First-principles data

According to HSE06, Re substituting for Ga in chalcopyrite AgGaSe2 (I-42d) (1 in 8) (remark: doubtful: it includes the strain energy of another functional's geometry) has an energy of substitution of 3.63 eV. At the r²SCAN level, a neutral B interstitial in Y3Au2Al (P4/mmm) (24-atom cell, from the pure elements) shows an energy of formation of 0.79 eV. According to WC, a neutral Te vacancy (site 2 of 2) in a sheet of Mo5Se8Te2 (30-atom cell) (remark: doubtful) has an electron affinity of 4.45 eV. According to PBEsol, As substituting for Cr in TiCr2 (Fd-3m) (1 in 16) has an energy of substitution of -1.23 eV. At the PBEsol level, a thin (010)-oriented layer of Pt2Si3Ta (roughly 9 angstroms thick, using the ordered phase's crystallographic axes, outermost tantalum atoms replaced by titanium) shows an electronic DOS in a window of about ±0.2 eV centered on the Fermi energy of 0.534 states/eV per atom. At the PBEsol level, indium at the niobium position (7-fold site) in B4Nb3 (C2/m) (1 in every 15 substituted) shows an electronic DOS in a window of about ±0.4 eV centered on the Fermi energy of 0.272 states/eV per atom. At the PBEsol level, the (10-10) surface of Ca3CuIn3Si2 (P-62m) (d_slab = 18.7 Å) shows a surface energy σ of 0.96 J/m2. At the r2SCANh+SOC level, ordered TiPtGe0.6Si0.4 (R3m) (remark: doubtful: the step to a band edge, which was taken from another method's bands, may not hold here) shows a computed largest E_g near the Fermi energy of 1.476 eV and a computed energy gap between occupied and unoccupied states of 1.476 eV. At the MACE-MPA-0 (machine-learned potential) level, Mg2TiAu3 (P4/mmm) shows a bulk modulus K of 87 GPa. According to HISS, Br2ISc (C2/m) has a computed band gap of 4.15 eV. At the HSE06 level, a neutral nitrogen vacancy (site 3 of 6) in ordered Ga2.5Al1.5N3As (P3m1) (48-atom supercell, elemental reference states) (remark: doubtful: it includes the strain energy of another functional's geometry) shows an energy of formation of 1.33 eV. According to HISS, the (001) surface of NOSc2 (C2/c) (d_slab = 4.4 Å) (remark: doubtful: it includes the strain energy of another functional's geometry) has a surface energy σ of 1.40 J/m2. According to r²SCAN, the (110) surface of FeCo2 (C2/m) (10.2 Å film) has an electronic DOS in a window of about ±0.2 eV centered on the Fermi energy of 0.681 states/eV per atom and a maximum site-projected spin moment of 3.176 μB. At the r2SCAN+D3(BJ)-ATM+SOC level, Au10SrZn2 (P-1) shows an electronic DOS in a window of about ±0.4 eV centered on the Fermi energy of 0.281 states/eV per atom. According to PBEsol, AlInN6Sc4 (Cmmm) has a heat of formation of -1.48 eV atom⁻¹. According to LDA, a neutral La vacancy in La2Ru3RhGe4 (P-4m2) (30-atom cell, from the pure elements) (remark: doubtful: it includes the strain energy of another functional's geometry) has an energy of formation of 4.94 eV.